An O atom (bonded to 1 In and 2 Ga; 2.37 Å from the defect) at interstitial H (charge +1; as a hydroxyl; nearest metals Ga at 2.5 Å, In at 2.6 Å, Ga at 2.6 Å, Ga at 2.7 Å and In at 2.8 Å) in amorphous oxide of In and Ga in the atomic ratio 1:5 was studied in LAK on r2SCAN geometries (remark: such values missed their lab check; a learned potential made the glass), where its ¹⁷O quadrupole coupling C_Q (eQV_zz/h) equals 4.54 MHz.

An O atom (bonded to 2 In and 1 Zn at 1.85 to 2.16 Å) in non-crystalline In–Ga–Zn oxide with [In]:[Ga]:[Zn] = 2:3:1 (defect-free quenched configuration #6) was studied in r2SCAN with semicore states (remark: such values missed their lab check; a learned potential made the glass), where its ¹⁷O quadrupole coupling C_Q (eQV_zz/h) equals 5.16 MHz.

An O atom (bonded to 3 In and 1 Zn; 2.64 Å from the defect) at an O vacancy holding one H (charge +1; as H on metal; the missing O was bonded to 2 In and 2 Zn; nearest metals Zn at 1.7 Å, Zn at 1.8 Å, In at 2.5 Å, In at 2.7 Å and Zn at 3.6 Å) in non-crystalline In–Ga–Zn oxide with [In]:[Ga]:[Zn] = 3:1:1 was studied in HSE06 on r2SCAN geometries (remark: such values missed their lab check; a learned potential made the glass), where its ¹⁷O quadrupole coupling C_Q (eQV_zz/h) equals 1.77 MHz.

Within HSE06 on r2SCAN geometries, an O atom (bonded to 1 In, 1 Ga and 2 Zn; 3.12 Å from the defect) at an O vacancy holding one H (charge +1; as H on metal; the missing O was bonded to 3 In and 1 Zn; nearest metals In at 2.2 Å, In at 2.5 Å, Zn at 2.5 Å, In at 2.5 Å and In at 3.0 Å) in non-crystalline In–Ga–Zn oxide with [In]:[Ga]:[Zn] = 1:3:6 (remark: such values missed their lab check; a learned potential made the glass) is found to have a ¹⁷O quadrupole coupling C_Q (eQV_zz/h) of 1.77 MHz.

An O atom (bonded to 1 In and 2 Ga at 1.88 to 2.21 Å) in amorphous In-Ga oxide (In:Ga = 1:2) (defect-free, quenched sample 6) was studied in r2SCAN with semicore states (remark: such values missed their lab check; a learned potential made the glass), where its ¹⁷O quadrupole coupling C_Q (eQV_zz/h) equals 6.25 MHz.

Within LAK on r2SCAN geometries, an O atom (bonded to 4 Zn; 3.21 Å from the defect) at interstitial H (charge -1; as a hydroxyl; nearest metals Zn at 2.5 Å, Zn at 2.6 Å, Zn at 3.0 Å, Ga at 3.0 Å and Zn at 3.2 Å) in amorphous oxide of Ga and Zn in the atomic ratio 1:1 (remark: such values missed their lab check; a learned potential made the glass; metals trap two of the electrons) is found to have a ¹⁷O quadrupole coupling C_Q (eQV_zz/h) of -1.81 MHz.

An O atom (bonded to 3 In and 1 Zn; to 2 In and 1 Zn without the defect; 2.62 Å from the defect) at an O vacancy with one H 2.9 Å away (charge -1; as H on metal; the missing O was bonded to 1 In, 1 Ga and 2 Zn; the metals nearest to the vacant site are Ga at 1.7 Å, In at 1.9 Å, Zn at 2.2 Å, Zn at 2.3 Å and In at 3.6 Å) in amorphous In-Ga-Zn oxide (In:Ga:Zn = 3:2:1) was studied in DFT (r2SCAN) (remark: such values missed their lab check; a learned potential made the glass; it may ionize in a larger cell; metals trap two of the electrons, and in HSE06 such forms are almost never as stable as charge +1; the sign means little, as η is near 1), where its ¹⁷O quadrupole coupling C_Q (eQV_zz/h) equals -1.84 MHz and its electric-field-gradient (EFG) asymmetry η equals 0.93.

Within LAK on r2SCAN geometries, an O atom (bonded to 1 In, 1 Ga and 1 Zn; 3.74 Å from the defect) at an O vacancy with one H 3.2 Å away (charge -1; as H on metal; the missing O was bonded to 2 In, 1 Ga and 1 Zn; the metals nearest to the vacant site are Ga at 1.5 Å, In at 1.9 Å, In at 2.1 Å, Ga at 3.7 Å and In at 3.8 Å) in non-crystalline In–Ga–Zn oxide with [In]:[Ga]:[Zn] = 4:1:1 (remark: such values missed their lab check; a learned potential made the glass; it may ionize in a larger cell; metals trap two of the electrons, and in HSE06 such forms are almost never as stable as charge +1; includes a lasting rearrangement of the glass) is found to have a ¹⁷O quadrupole coupling C_Q (eQV_zz/h) of 3.16 MHz.

Within DFT (r2SCAN), an O atom (bonded to 2 In and 1 Ga; 2.74 Å from the defect) at interstitial H (charge -1; as H on metal; nearest metals Ga at 1.7 Å, In at 1.8 Å, Ga at 2.7 Å, In at 3.1 Å and Ga at 3.3 Å) in amorphous oxide of In and Ga in the atomic ratio 1:1 (remark: such values missed their lab check; a learned potential made the glass; usually not the lowest form at this charge; includes a lasting rearrangement of the glass) is found to have a ¹⁷O quadrupole coupling C_Q (eQV_zz/h) of 5.35 MHz and an electric-field-gradient (EFG) asymmetry η of 0.37.

Within DFT (r2SCAN), an O atom (bonded to 1 Ga and 3 Zn; 2.23 Å from the defect) at an O vacancy (charge +2; the missing O was bonded to 1 In and 3 Zn; nearest metals Zn at 1.9 Å, Zn at 2.1 Å, In at 2.5 Å, Zn at 2.6 Å and Zn at 3.1 Å) in non-crystalline In–Ga–Zn oxide with [In]:[Ga]:[Zn] = 2:1:3 (remark: such values missed their lab check; a learned potential made the glass) is found to have a ¹⁷O quadrupole coupling C_Q (eQV_zz/h) of -2.45 MHz and an electric-field-gradient (EFG) asymmetry η of 0.80.

An O atom (bonded to 4 In at 2.13 to 2.24 Å) in amorphous In2O3 (defect-free, quenched sample 6) was studied in LAK on r2SCAN geometries (remark: such values missed their lab check; a learned potential made the glass), where its ¹⁷O quadrupole coupling C_Q (eQV_zz/h) equals -2.92 MHz.

An O atom (bonded to 2 In and 2 Zn; 2.96 Å from the defect) at an O vacancy holding two H (charge 0; as two H on metals; the missing O was bonded to 1 In, 1 Ga and 1 Zn; nearest metals Ga at 1.7 Å, Zn at 2.0 Å, In at 2.6 Å, Zn at 3.0 Å and In at 3.6 Å) in low-density amorphous InGaZnO4 (5.24 g/cm³) was studied in DFT (r2SCAN) (remark: such values missed their lab check; a learned potential made the glass; includes a lasting rearrangement of the glass), where its ¹⁷O quadrupole coupling C_Q (eQV_zz/h) equals 3.44 MHz and its electric-field-gradient (EFG) asymmetry η equals 0.69.

An O atom (bonded to 3 In and 1 Ga; 2.59 Å from the defect) at an O vacancy with one H 3.9 Å away (charge -1; as H on metal; the missing O was bonded to 1 In, 2 Ga and 1 Zn; the metals nearest to the vacant site are Ga at 1.8 Å, In at 2.0 Å, In at 2.2 Å, Zn at 2.5 Å and In at 3.2 Å) in non-crystalline In–Ga–Zn oxide with [In]:[Ga]:[Zn] = 1:2:1 was studied in DFT (r2SCAN) (remark: such values missed their lab check; a learned potential made the glass; the structure isn't a minimum in HSE06; metals trap two of the electrons, and in HSE06 such forms are almost never as stable as charge +1), where its ¹⁷O quadrupole coupling C_Q (eQV_zz/h) equals 1.64 MHz and its electric-field-gradient (EFG) asymmetry η equals 0.73.

Within HSE06 on r2SCAN geometries, an O atom (of a hydroxyl; neighbours In at 2.10 Å (which has 6 O), In at 2.12 Å (6 O); H at 0.982 Å; 0.98 Å from the defect) at interstitial H (charge +1; as a hydroxyl; nearest metals In at 2.5 Å, In at 2.5 Å, In at 2.6 Å, In at 2.9 Å and Ga at 3.0 Å) in amorphous In-Ga oxide (In:Ga = 2:1) (remark: such values missed their lab check; a learned potential made the glass; the sign means little, as η is near 1) is found to have a ¹⁷O quadrupole coupling C_Q (eQV_zz/h) of -4.91 MHz and an electric-field-gradient (EFG) asymmetry η of 0.90.

An O atom (bonded to 2 In, 1 Ga and 1 Zn; 2.86 Å from the defect) at interstitial H (charge -1; as a hydroxyl; nearest metals Ga at 2.3 Å, Zn at 2.4 Å, In at 2.7 Å, Zn at 2.8 Å and In at 2.9 Å) in amorphous In-Ga-Zn oxide (In:Ga:Zn = 5:1:3) was studied in HSE06 on r2SCAN geometries (remark: such values missed their lab check; a learned potential made the glass; it may ionize in a larger cell; metals trap two of the electrons, and in HSE06 such forms are almost never as stable as charge +1; includes a lasting rearrangement of the glass), where its ¹⁷O quadrupole coupling C_Q (eQV_zz/h) equals 3.51 MHz.

An O atom (bonded to 3 Ga; 2.53 Å from the defect) at interstitial H (charge -1; as H on metal; nearest metals Ga at 1.6 Å, Ga at 1.8 Å, Ga at 2.8 Å, Ga at 2.8 Å and Ga at 3.0 Å) in amorphous-phase Ga2O3 was studied in DFT (r2SCAN) (remark: such values missed their lab check; a learned potential made the glass; usually not the lowest form at this charge; includes a lasting rearrangement of the glass), where its ¹⁷O quadrupole coupling C_Q (eQV_zz/h) equals 4.05 MHz and its electric-field-gradient (EFG) asymmetry η equals 0.68.